In$_2$Ga$_2$P$_2$SbAs [No. 3]
functional: revPBE0
energy of mixing from InGaPAs and InGaPSb in the P2221 structure: 10.26 meV/atom